compound; theory; remark; result
rhombohedral RbLaO2(0001) grown on cubic boron phosphide (111)A, fit 3; r2SCAN+rVV10; -; "work per unit area to separate the interface into two free surfaces 0.295 J m⁻²; shortest distance across the interface 3.48 Å"
Pbcn MgNb2O6(100) on P63mc GaN(11-20); r2SCAN+rVV10; -; "work per unit area to separate the interface into two free surfaces 1.42 J m⁻²; shortest distance across the interface 2.00 Å; interfacial dipole shift -1.89 eV"
hexagonal BaAg5(11-21) grown on scheelite-type calcium tungstate (001); r2SCAN+rVV10; this method failed a lab check: work of separation; work per unit area to separate the interface into two free surfaces 0.607 J m⁻²
cubic cesium auride (100) grown on monoclinic gallium oxide (100); r2SCAN+rVV10; -; "work per unit area to separate the interface into two free surfaces 0.569 J m⁻²; shortest distance across the interface 2.55 Å; interfacial dipole shift -0.253 eV"
Fm-3m InTe(100) on Pnnm CuSe2(101); r2SCAN+rVV10; -; "work per unit area to separate the interface into two free surfaces 0.694 J m⁻²; shortest distance across the interface 2.79 Å; contact potential difference Φ(InTe) − Φ(CuSe2) -0.806 eV"
monoclinic zirconium trisulfide (001) grown on rhombohedral Bi2Te2S(0001); r2SCAN+rVV10; -; "work per unit area to separate the interface into two free surfaces 0.277 J m⁻²; shortest distance across the interface 3.75 Å; interfacial dipole shift -0.0187 eV"
monoclinic zirconium tritelluride (001) grown on trigonal hafnium ditelluride (0001); r2SCAN+rVV10; -; "work per unit area to separate the interface into two free surfaces 0.294 J m⁻²; shortest distance across the interface 3.82 Å; contact potential difference Φ(ZrTe3) − Φ(HfTe2) 0.318 eV"
Fm-3m Xe(100) on Fdd2 Ba3P4(010), fit 3; r2SCAN+rVV10; -; "work per unit area to separate the interface into two free surfaces 0.145 J m⁻²; shortest distance across the interface 3.81 Å; interfacial dipole shift -0.225 eV"
tetragonal Y2BiO2(103) grown on monoclinic hexaindium heptasulfide (001); r2SCAN+rVV10; this method failed a lab check: work of separation; work per unit area to separate the interface into two free surfaces 1.11 J m⁻²
osmium(0001) on a C-terminated ditungsten carbide (110) substrate; r2SCAN+rVV10; -; "reversible work per unit area to separate the interface into two free surfaces 4.11 J m⁻²; work of adhesion (limited to the metal's work of cohesion) 4.11 J m⁻²; angle of contact 82.7 deg; interfacial separation 1.66 Å"
Fm-3m Co2FeSi(110) on Pm-3m CoAl(110); r2SCAN+rVV10; -; "work per unit area to separate the interface into two free surfaces 5.43 J m⁻²; shortest distance across the interface 2.35 Å; contact potential difference Φ(Co2FeSi) − Φ(CoAl) -0.0814 eV"
orthorhombic BaSiN2(010) grown on cubic ceria(110); r2SCAN+rVV10; -; "work per unit area to separate the interface into two free surfaces 0.872 J m⁻²; shortest distance across the interface 2.72 Å; interfacial dipole shift -1.88 eV"
NaCl-type thorium monoselenide (100) grown on hexagonal dihafnium sulfide (0001); r2SCAN+rVV10; -; "work per unit area to separate the interface into two free surfaces 2.20 J m⁻²; shortest distance across the interface 2.70 Å; contact potential difference Φ(ThSe) − Φ(Hf2S) -3.30 eV"
body-centered cubic sodium(110) grown on hexagonal nickel arsenide (10-10); r2SCAN+rVV10; -; "work per unit area to separate the interface into two free surfaces 1.49 J m⁻²; shortest distance across the interface 2.80 Å; contact potential difference Φ(Na) − Φ(NiAs) -2.14 eV"
hexagonal tantalum diboride (10-12) grown on tetragonal InGaSb2(001) [zincblende (100)]; r2SCAN+rVV10; this method failed a lab check: work of separation; work per unit area to separate the interface into two free surfaces 2.21 J m⁻²
defect chalcopyrite zinc indium selenide (100) grown on cubic gallium arsenide (110); r2SCAN+rVV10; -; "work per unit area to separate the interface into two free surfaces 0.523 J m⁻²; shortest distance across the interface 2.36 Å; interfacial dipole shift 0.929 eV"
body-centered cubic vanadium(100) grown on B1 magnesium oxide (100); r2SCAN+rVV10; this method failed a lab check: work of separation; work per unit area to separate the interface into two free surfaces 2.51 J m⁻²
P63/mmc Zr(0001) on R-3m B(10-11); r2SCAN+rVV10; this method failed a lab check: work of separation; work per unit area to separate the interface into two free surfaces 4.63 J m⁻²
Im-3m Nb(110) on P63/mmc Hf(0001); r2SCAN+rVV10; -; "work per unit area to separate the interface into two free surfaces 4.16 J m⁻²; shortest distance across the interface 2.75 Å; contact potential difference Φ(Nb) − Φ(Hf) 0.125 eV"
D88 pentatitanium trisilicide (10-10) grown on CrB-type nickel monoboride (010); r2SCAN+rVV10; -; "work per unit area to separate the interface into two free surfaces 3.94 J m⁻²; shortest distance across the interface 2.33 Å; contact potential difference Φ(Ti5Si3) − Φ(NiB) -1.49 eV"
tetragonal Sr2Nb5O9(001) grown on cubic beryllium selenide (100); r2SCAN+rVV10; this method failed a lab check: work of separation; work per unit area to separate the interface into two free surfaces 1.06 J m⁻²
Cmcm Zr3AlN(001) on P4/mbm Hf3Ge2(110); r2SCAN+rVV10; -; "work per unit area to separate the interface into two free surfaces 3.35 J m⁻²; shortest distance across the interface 2.42 Å; contact potential difference Φ(Zr3AlN) − Φ(Hf3Ge2) -0.416 eV"
CaFe2O4-type strontium yttrium oxide (001) grown on cubic strontium fluoride (111); r2SCAN+rVV10; -; "work per unit area to separate the interface into two free surfaces 0.844 J m⁻²; shortest distance across the interface 2.39 Å; interfacial dipole shift 0.0568 eV"
bilayer ScAgP2Se6; r2SCAN+rVV10; this method failed a lab check: work of separation; energy per unit area required to separate the layers 0.256 J m⁻²